Relaxed structures from a DFT study of Zr(NEtMe)4 adsorbed on bare Pd(111)

They can include metastable forms and reference structures, such as a clean host or a free molecule. Learned potentials proposed many of the starting structures, and made any amorphous part.

A slab (C12H32N4Pd100Zr), relaxed in r2SCAN+rVV10 with the first 50 atoms held:
149
Lattice="13.7546 0 0 -6.8773 11.9119 0 0 0 31" pbc="T T F"
Pd 0 1.589 5
Pd 2.751 1.589 5
Pd 5.502 1.589 5
Pd 8.253 1.589 5
Pd 11.004 1.589 5
Pd -1.375 3.971 5
Pd 1.376 3.971 5
Pd 4.127 3.971 5
Pd 6.878 3.971 5
Pd 9.629 3.971 5
Pd -2.751 6.354 5
Pd 0 6.354 5
Pd 2.751 6.354 5
Pd 5.502 6.354 5
Pd 8.253 6.354 5
Pd -4.126 8.736 5
Pd -1.375 8.736 5
Pd 1.376 8.736 5
Pd 4.127 8.736 5
Pd 6.878 8.736 5
Pd -5.502 11.118 5
Pd -2.751 11.118 5
Pd 0 11.118 5
Pd 2.751 11.118 5
Pd 5.502 11.118 5
Pd 1.376 0.795 7.246
Pd 4.127 0.795 7.246
Pd 6.878 0.795 7.246
Pd 9.629 0.795 7.246
Pd 12.38 0.795 7.246
Pd 0 3.177 7.246
Pd 2.751 3.177 7.246
Pd 5.502 3.177 7.246
Pd 8.253 3.177 7.246
Pd 11.004 3.177 7.246
Pd -1.375 5.559 7.246
Pd 1.376 5.559 7.246
Pd 4.127 5.559 7.246
Pd 6.878 5.559 7.246
Pd 9.629 5.559 7.246
Pd -2.751 7.942 7.246
Pd 0 7.942 7.246
Pd 2.751 7.942 7.246
Pd 5.502 7.942 7.246
Pd 8.253 7.942 7.246
Pd -4.126 10.324 7.246
Pd -1.375 10.324 7.246
Pd 1.376 10.324 7.246
Pd 4.127 10.324 7.246
Pd 6.878 10.324 7.246
Pd -1.359 2.384 9.463
Pd 1.385 2.372 9.46
Pd 4.14 2.373 9.476
Pd 6.896 2.371 9.476
Pd 9.653 2.372 9.458
Pd -2.732 4.791 9.506
Pd 0.014 4.785 9.499
Pd 2.772 4.756 9.462
Pd 5.518 4.759 9.476
Pd 8.266 4.752 9.459
Pd -4.086 7.129 9.508
Pd 1.365 7.127 9.505
Pd 4.141 7.147 9.461
Pd 6.894 7.145 9.46
Pd -5.477 9.516 9.47
Pd -2.715 9.505 9.503
Pd -0.005 9.503 9.498
Pd 2.76 9.518 9.464
Pd 5.518 9.527 9.473
Pd -6.865 11.901 9.472
Pd -4.116 11.899 9.463
Pd -1.36 11.907 9.461
Pd 1.4 11.9 9.457
Pd 4.148 11.903 9.472
Pd -1.362 7.139 9.707
Pd 0.03 1.556 11.729
Pd 2.779 1.569 11.728
Pd 5.537 1.586 11.737
Pd 8.295 1.567 11.728
Pd 11.044 1.558 11.73
Pd -1.34 3.924 11.698
Pd 1.44 3.912 11.694
Pd 4.172 3.946 11.739
Pd 6.898 3.944 11.736
Pd 9.633 3.908 11.693
Pd 2.834 6.332 11.703
Pd 5.532 6.34 11.728
Pd 8.227 6.326 11.695
Pd -4.127 8.735 11.72
Pd 1.444 8.731 11.705
Pd 4.17 8.728 11.731
Pd 6.895 8.727 11.729
Pd -5.488 11.106 11.732
Pd -2.744 11.149 11.698
Pd 2.805 11.104 11.73
Pd 5.535 11.101 11.745
Pd 0.065 11.151 11.687
Pd -2.787 6.319 11.998
Pd 0.079 6.308 11.959
Pd -1.33 8.79 11.95
H -2.366 11.112 13.827
H -0.182 4.045 13.925
H 8.425 5.874 13.855
H 8.916 8.326 13.894
H 9.986 3.917 13.95
H 2.575 6.27 13.952
H -0.026 11.029 13.96
H -2.04 4.215 14.101
H 1.553 4.236 14.063
N 0.469 6.039 14.092
N -1.282 9.321 14.067
H 0.833 9.491 14.065
H -3.343 9.668 14.095
N -3.241 5.97 14.157
H 1.69 7.773 14.226
Zr -1.42 7.138 14.283
C -0.048 10.023 14.427
C -2.432 10.169 14.422
C 0.589 4.611 14.458
C 10.739 4.553 14.458
C 1.71 6.714 14.487
C 9.146 6.292 14.594
C 8.854 7.752 14.831
H 7.831 7.867 15.194
H 10.66 4.359 15.537
H 8.951 5.731 15.52
H 0.036 10.166 15.511
H 1.901 6.611 15.561
H -4.22 8.183 15.569
C -2.543 10.543 15.896
C 0.497 4.317 15.951
H 0.56 3.237 16.1
H -3.511 11.017 16.064
H -1.772 11.251 16.203
H 0.324 8.077 16.254
H -0.453 4.67 16.358
N -1.554 7.121 16.369
H 1.308 4.777 16.516
H -2.477 9.653 16.523
H -3.224 5.976 16.817
C -0.395 7.724 17
C -2.43 6.503 17.346
H 0.136 7.001 17.639
H -0.645 8.596 17.619
H -3.681 8.211 17.844
H -1.866 5.738 17.912
C -3.072 7.46 18.35
H -3.72 6.901 19.029
H -2.328 7.977 18.958

A slab (C12H32N4Pd100Zr), relaxed in r2SCAN+rVV10 with the first 50 atoms held:
149
Lattice="13.7546 0 0 -6.8773 11.9119 0 0 0 31" pbc="T T F"
Pd 0 1.589 5
Pd 2.751 1.589 5
Pd 5.502 1.589 5
Pd 8.253 1.589 5
Pd 11.004 1.589 5
Pd -1.375 3.971 5
Pd 1.376 3.971 5
Pd 4.127 3.971 5
Pd 6.878 3.971 5
Pd 9.629 3.971 5
Pd -2.751 6.354 5
Pd 0 6.354 5
Pd 2.751 6.354 5
Pd 5.502 6.354 5
Pd 8.253 6.354 5
Pd -4.126 8.736 5
Pd -1.375 8.736 5
Pd 1.376 8.736 5
Pd 4.127 8.736 5
Pd 6.878 8.736 5
Pd -5.502 11.118 5
Pd -2.751 11.118 5
Pd 0 11.118 5
Pd 2.751 11.118 5
Pd 5.502 11.118 5
Pd 1.376 0.795 7.246
Pd 4.127 0.795 7.246
Pd 6.878 0.795 7.246
Pd 9.629 0.795 7.246
Pd 12.38 0.795 7.246
Pd 0 3.177 7.246
Pd 2.751 3.177 7.246
Pd 5.502 3.177 7.246
Pd 8.253 3.177 7.246
Pd 11.004 3.177 7.246
Pd -1.375 5.559 7.246
Pd 1.376 5.559 7.246
Pd 4.127 5.559 7.246
Pd 6.878 5.559 7.246
Pd 9.629 5.559 7.246
Pd -2.751 7.942 7.246
Pd 0 7.942 7.246
Pd 2.751 7.942 7.246
Pd 5.502 7.942 7.246
Pd 8.253 7.942 7.246
Pd -4.126 10.324 7.246
Pd -1.375 10.324 7.246
Pd 1.376 10.324 7.246
Pd 4.127 10.324 7.246
Pd 6.878 10.324 7.246
Pd -1.364 2.378 9.462
Pd 1.388 2.372 9.472
Pd 4.144 2.377 9.473
Pd 6.897 2.373 9.473
Pd 9.648 2.375 9.455
Pd -2.732 4.792 9.496
Pd 0.019 4.759 9.461
Pd 2.769 4.756 9.474
Pd 5.517 4.756 9.474
Pd 8.266 4.763 9.463
Pd 1.388 7.133 9.46
Pd 4.144 7.144 9.473
Pd 6.897 7.136 9.464
Pd -5.462 9.509 9.487
Pd -0.01 9.503 9.49
Pd 2.766 9.524 9.461
Pd 5.52 9.527 9.465
Pd -6.866 11.903 9.462
Pd -4.104 11.904 9.46
Pd -1.362 11.904 9.462
Pd 1.395 11.898 9.461
Pd 4.142 11.904 9.472
Pd -1.385 7.147 9.596
Pd -4.092 7.153 9.591
Pd -2.733 9.498 9.582
Pd 0.031 1.576 11.729
Pd 2.787 1.591 11.728
Pd 5.535 1.588 11.734
Pd 8.287 1.567 11.721
Pd 11.039 1.559 11.729
Pd -1.321 3.916 11.703
Pd 1.422 3.947 11.732
Pd 6.898 3.946 11.735
Pd 9.645 3.912 11.678
Pd 4.161 3.954 11.743
Pd 0.066 6.31 11.721
Pd 2.801 6.327 11.729
Pd 5.525 6.326 11.732
Pd 8.251 6.313 11.733
Pd 1.464 8.722 11.69
Pd 4.163 8.719 11.731
Pd 6.862 8.724 11.697
Pd -5.501 11.15 11.687
Pd -2.714 11.146 11.721
Pd 0.062 11.138 11.693
Pd 2.798 11.106 11.737
Pd 5.521 11.111 11.739
Pd -4.151 8.768 11.942
Pd -1.284 8.751 11.944
Pd -2.735 6.272 11.989
H 9.959 3.18 13.776
H 7.107 8.786 13.822
H 1.272 8.764 13.936
H 0.135 10.837 13.943
H -5.492 10.972 13.926
H -1.503 4.087 14.02
H 8.889 5.481 14.043
H 0.393 7.244 13.982
N -0.823 8.948 14.077
N -4.569 9.063 14.072
H -3.726 11.004 14.076
N -2.795 5.782 14.15
H 8.019 7.333 14.214
H -1.617 10.91 14.188
H -0.696 5.626 14.285
Zr -2.729 7.92 14.283
C 0.423 8.244 14.431
C -4.625 10.483 14.418
C -1.588 5.054 14.546
C 7.934 8.395 14.464
C -0.717 10.356 14.466
C 9.706 3.638 14.75
C 9.719 5.155 14.682
H 8.701 3.3 15.007
H 10.406 3.244 15.489
H -0.547 10.467 15.542
H -4.739 10.634 15.497
H -1.572 4.845 15.623
H 9.535 5.552 15.691
C 0.711 8.126 15.923
C 7.523 8.562 15.922
H 1.611 7.523 16.056
H 6.687 7.889 16.125
H 7.189 9.576 16.142
H -2.695 9.927 16.15
H -0.116 7.638 16.441
N -2.749 7.826 16.378
H 0.892 9.095 16.39
H 8.346 8.302 16.588
C -2.706 9.165 16.937
H -2.483 5.848 16.968
C -2.647 6.825 17.424
H -1.799 9.321 17.542
H -3.573 9.397 17.571
H 9.003 6.431 17.787
H -1.756 7.03 18.042
C -3.862 6.722 18.347
H -4.074 7.664 18.854
H 10.073 5.967 19.115

The free adsorbate (C12H32N4Zr), relaxed in r2SCAN+rVV10:
49
C12H32N4Zr
Zr 0.146 0.02 -0.297
C -0.057 4.09 -1.005
C -0.374 2.719 -1.6
N 0.65 1.715 -1.381
C 1.88 1.986 -2.091
H 0.147 4.007 0.064
H 0.818 4.535 -1.481
H -0.895 4.776 -1.147
H -0.568 2.835 -2.68
H -1.317 2.354 -1.168
H 2.564 1.139 -2.001
H 1.699 2.151 -3.165
H 2.41 2.872 -1.714
C -0.526 -0.925 3.718
C 0.489 -0.244 2.802
N -0.101 0.492 1.696
C -0.77 1.705 2.113
H -1.119 -1.65 3.158
H -1.209 -0.204 4.17
H -0.017 -1.451 4.529
H 1.12 0.431 3.405
H 1.155 -1.011 2.392
H -1.652 1.514 2.738
H -1.117 2.27 1.242
H -0.097 2.366 2.683
C -3.33 -0.425 0.639
C -2.999 -0.889 -0.767
N -1.606 -0.706 -1.1
C -1.338 -1.031 -2.49
H -3.14 0.645 0.75
H -2.718 -0.946 1.377
H -4.381 -0.608 0.866
H -3.277 -1.95 -0.879
H -3.628 -0.34 -1.488
H -1.547 -2.088 -2.716
H -0.28 -0.858 -2.739
H -1.932 -0.416 -3.182
C 1.886 -3.813 -0.007
C 1.726 -2.704 -1.044
N 1.635 -1.376 -0.474
C 2.871 -0.881 0.1
H 1.915 -4.791 -0.492
H 1.048 -3.8 0.693
H 2.809 -3.701 0.564
H 0.816 -2.889 -1.622
H 2.566 -2.749 -1.755
H 3.683 -0.847 -0.642
H 3.223 -1.474 0.954
H 2.737 0.146 0.472

A slab (C12H32N4Pd100Zr), relaxed in rev-vdW-DF2 with the first 50 atoms held:
149
Lattice="13.844 0 0 -6.922 11.9893 0 0 0 31.2015" pbc="T T F"
Pd 0 1.599 5.032
Pd 2.769 1.599 5.032
Pd 5.538 1.599 5.032
Pd 8.307 1.599 5.032
Pd 11.076 1.599 5.032
Pd -1.384 3.997 5.032
Pd 1.385 3.997 5.032
Pd 4.154 3.997 5.032
Pd 6.923 3.997 5.032
Pd 9.692 3.997 5.032
Pd -2.769 6.395 5.032
Pd 0 6.395 5.032
Pd 2.769 6.395 5.032
Pd 5.538 6.395 5.032
Pd 8.307 6.395 5.032
Pd -4.153 8.793 5.032
Pd -1.384 8.793 5.032
Pd 1.385 8.793 5.032
Pd 4.154 8.793 5.032
Pd 6.923 8.793 5.032
Pd -5.538 11.19 5.032
Pd -2.769 11.19 5.032
Pd 0 11.19 5.032
Pd 2.769 11.19 5.032
Pd 5.538 11.19 5.032
Pd 1.385 0.8 7.293
Pd 4.154 0.8 7.293
Pd 6.923 0.8 7.293
Pd 9.692 0.8 7.293
Pd 12.46 0.8 7.293
Pd 0 3.198 7.293
Pd 2.769 3.198 7.293
Pd 5.538 3.198 7.293
Pd 8.307 3.198 7.293
Pd 11.075 3.198 7.293
Pd -1.384 5.595 7.293
Pd 1.385 5.595 7.293
Pd 4.154 5.595 7.293
Pd 6.923 5.595 7.293
Pd 9.692 5.595 7.293
Pd -2.769 7.994 7.293
Pd 0 7.994 7.293
Pd 2.769 7.994 7.293
Pd 5.538 7.994 7.293
Pd 8.307 7.994 7.293
Pd -4.153 10.391 7.293
Pd -1.384 10.391 7.293
Pd 1.385 10.391 7.293
Pd 4.154 10.391 7.293
Pd 6.923 10.391 7.293
Pd -1.372 2.401 9.524
Pd 1.39 2.389 9.52
Pd 4.163 2.391 9.535
Pd 6.937 2.389 9.536
Pd 9.712 2.388 9.518
Pd 2.786 4.789 9.52
Pd 5.55 4.791 9.535
Pd 8.315 4.785 9.517
Pd 4.164 7.195 9.521
Pd 6.934 7.194 9.52
Pd -5.516 9.579 9.53
Pd 2.774 9.581 9.525
Pd 5.55 9.59 9.533
Pd -6.913 11.98 9.533
Pd -4.146 11.979 9.522
Pd -1.373 11.986 9.519
Pd 1.405 11.979 9.517
Pd 4.171 11.981 9.533
Pd -2.753 4.824 9.565
Pd 0.01 4.82 9.559
Pd -4.115 7.176 9.57
Pd 1.369 7.175 9.565
Pd -2.736 9.568 9.564
Pd -0.01 9.566 9.56
Pd -1.374 7.187 9.776
Pd 0.022 1.573 11.8
Pd 2.789 1.584 11.799
Pd 5.564 1.599 11.806
Pd 8.339 1.581 11.798
Pd 11.107 1.573 11.8
Pd 1.439 3.947 11.76
Pd 9.688 3.941 11.758
Pd -1.356 3.958 11.766
Pd 4.189 3.977 11.808
Pd 6.936 3.975 11.806
Pd 2.84 6.378 11.77
Pd 5.559 6.384 11.799
Pd 8.276 6.37 11.762
Pd -4.16 8.792 11.791
Pd 1.442 8.792 11.774
Pd 4.188 8.788 11.801
Pd 6.933 8.785 11.798
Pd -5.529 11.182 11.802
Pd -2.767 11.222 11.764
Pd 0.054 11.224 11.755
Pd 2.812 11.18 11.801
Pd 5.563 11.177 11.815
Pd -1.35 8.846 12.043
Pd -2.814 6.363 12.09
Pd 0.068 6.357 12.052
H -2.445 11.144 13.905
H 10.071 3.941 14.034
H -0.196 4.091 14.044
H 8.492 5.878 13.982
H 8.935 8.347 14.01
H 1.554 4.291 14.141
H 2.567 6.353 14.072
H -0.078 11.102 14.054
H -2.037 4.253 14.2
N 0.455 6.093 14.201
N -1.319 9.374 14.181
H 0.804 9.565 14.192
H -3.395 9.676 14.204
N -3.26 6.004 14.28
H 1.655 7.853 14.331
Zr -1.443 7.186 14.391
C -0.092 10.097 14.541
C -2.49 10.206 14.525
C 10.821 4.578 14.56
C 0.59 4.661 14.564
C 1.688 6.79 14.602
C 9.21 6.313 14.724
C 8.888 7.772 14.957
H 7.855 7.864 15.325
H 10.737 4.364 15.643
H -0.018 10.259 15.631
H 9.029 5.749 15.661
H 1.873 6.696 15.686
H -4.281 8.225 15.698
C -2.614 10.616 15.993
C 0.539 4.356 16.061
H -3.595 11.091 16.138
H 0.614 3.268 16.2
H -1.847 11.344 16.292
H 0.321 8.201 16.42
H -0.408 4.7 16.502
N -1.538 7.18 16.494
H 1.368 4.819 16.614
H -2.55 9.739 16.652
H -3.172 5.952 16.92
C -0.405 7.815 17.152
C -2.406 6.522 17.461
H 0.139 7.096 17.801
H -0.698 8.675 17.784
H -3.749 8.181 17.939
H -1.813 5.78 18.042
C -3.111 7.451 18.457
H -3.751 6.856 19.127
H -2.399 8.002 19.088

A slab (C12H32N4Pd100Zr), relaxed in vdW-DF2 with the first 50 atoms held:
149
Lattice="14.4602 0 0 -7.2301 12.5229 0 0 0 32.5903" pbc="T T F"
Pd 0 1.671 5.256
Pd 2.892 1.671 5.256
Pd 5.784 1.671 5.256
Pd 8.676 1.671 5.256
Pd 11.569 1.671 5.256
Pd -1.445 4.175 5.256
Pd 1.447 4.175 5.256
Pd 4.339 4.175 5.256
Pd 7.231 4.175 5.256
Pd 10.123 4.175 5.256
Pd -2.892 6.68 5.256
Pd 0 6.68 5.256
Pd 2.892 6.68 5.256
Pd 5.784 6.68 5.256
Pd 8.676 6.68 5.256
Pd -4.338 9.184 5.256
Pd -1.445 9.184 5.256
Pd 1.447 9.184 5.256
Pd 4.339 9.184 5.256
Pd 7.231 9.184 5.256
Pd -5.784 11.688 5.256
Pd -2.892 11.688 5.256
Pd 0 11.688 5.256
Pd 2.892 11.688 5.256
Pd 5.784 11.688 5.256
Pd 1.447 0.836 7.618
Pd 4.339 0.836 7.618
Pd 7.231 0.836 7.618
Pd 10.123 0.836 7.618
Pd 13.015 0.836 7.618
Pd 0 3.34 7.618
Pd 2.892 3.34 7.618
Pd 5.784 3.34 7.618
Pd 8.676 3.34 7.618
Pd 11.569 3.34 7.618
Pd -1.445 5.844 7.618
Pd 1.447 5.844 7.618
Pd 4.339 5.844 7.618
Pd 7.231 5.844 7.618
Pd 10.123 5.844 7.618
Pd -2.892 8.349 7.618
Pd 0 8.349 7.618
Pd 2.892 8.349 7.618
Pd 5.784 8.349 7.618
Pd 8.676 8.349 7.618
Pd -4.338 10.854 7.618
Pd -1.445 10.854 7.618
Pd 1.447 10.854 7.618
Pd 4.339 10.854 7.618
Pd 7.231 10.854 7.618
Pd -1.431 2.509 9.94
Pd 1.451 2.494 9.936
Pd 10.147 2.493 9.936
Pd 2.911 5.001 9.932
Pd 8.687 4.997 9.931
Pd 4.35 7.516 9.938
Pd 7.246 7.514 9.938
Pd -5.757 10.003 9.947
Pd 2.894 10.003 9.942
Pd -4.331 12.509 9.938
Pd -1.432 12.518 9.931
Pd 1.469 12.509 9.934
Pd 4.349 2.495 9.955
Pd 7.248 2.494 9.955
Pd 0.007 5.047 9.985
Pd 5.799 5.005 9.955
Pd -2.87 5.05 9.989
Pd -4.283 7.49 9.991
Pd 1.417 7.489 9.994
Pd -2.846 9.981 9.988
Pd -0.02 9.979 9.989
Pd 5.798 10.016 9.954
Pd -7.22 12.511 9.955
Pd 4.358 12.512 9.954
Pd -1.434 7.506 10.315
Pd 0.029 1.64 12.324
Pd 2.917 1.647 12.321
Pd 8.715 1.647 12.322
Pd 11.605 1.641 12.323
Pd 5.816 1.663 12.326
Pd -1.413 4.127 12.275
Pd 1.509 4.121 12.262
Pd 7.251 4.148 12.327
Pd 10.125 4.118 12.265
Pd 4.379 4.15 12.328
Pd 8.656 6.647 12.27
Pd 2.97 6.656 12.275
Pd 5.814 6.666 12.322
Pd -4.341 9.178 12.297
Pd 1.512 9.18 12.29
Pd 4.378 9.174 12.326
Pd 7.248 9.172 12.32
Pd -5.767 11.673 12.326
Pd -2.88 11.712 12.266
Pd 0.054 11.714 12.26
Pd 2.939 11.674 12.324
Pd 5.816 11.67 12.341
Pd 0.066 6.637 12.676
Pd -2.922 6.653 12.712
Pd -1.407 9.21 12.675
H 9.462 8.596 14.729
H -2.498 11.479 14.693
H 10.593 4.223 14.776
H -0.229 4.371 14.804
H 9.027 6.113 14.829
H -0.117 11.412 14.814
H 1.505 4.566 14.893
H 2.537 6.644 14.866
N -1.381 9.693 14.949
H 0.748 9.884 14.938
H -2.142 4.497 14.959
N 0.417 6.383 14.958
H -3.461 10.044 14.967
N -3.335 6.276 15.086
H 1.635 8.139 15.073
Zr -1.508 7.477 15.175
C 11.342 4.817 15.319
C 0.556 4.927 15.314
C -0.127 10.424 15.295
C -2.561 10.557 15.293
C 1.668 7.092 15.366
C 9.728 6.587 15.533
C 9.382 8.066 15.683
H 8.344 8.159 16.013
H 11.255 4.572 16.386
H 1.826 7.031 16.448
H -4.444 8.557 16.424
H -0.035 10.575 16.376
H 9.573 6.089 16.501
C 0.513 4.602 16.823
C -2.697 10.949 16.781
H 0.631 3.523 16.947
H -3.647 11.472 16.913
H -1.902 11.623 17.103
H -0.438 4.899 17.268
N -1.526 7.49 17.31
H 0.304 8.582 17.298
H 1.318 5.09 17.375
H -2.693 10.069 17.426
H -3.076 6.138 17.735
C -0.415 8.169 18.006
C -2.388 6.782 18.279
H -3.889 8.334 18.649
H -0.758 9.002 18.633
H 0.13 7.466 18.655
H -1.762 6.12 18.901
C -3.215 7.69 19.219
H -2.58 8.324 19.84
H -3.82 7.071 19.886
